Simulation summary

r²SCAN+rVV10 gives Ge2Y2Te5 (space group No. 164) a hole effective mass (harmonic mean over directions) of 0.585 m₀.